{"compound": "Hf2Zr2N3", "space_group": "C2/m", "system": "(31-1) surface", "method": "DFT (r2SCAN)", "remark": "on (31−1), nearest to Zr", "barrier to splitting adsorbed H2O in r2SCAN [eV]": 0.25, "transition-state energy for splitting H2O in r2SCAN [eV]": -0.5}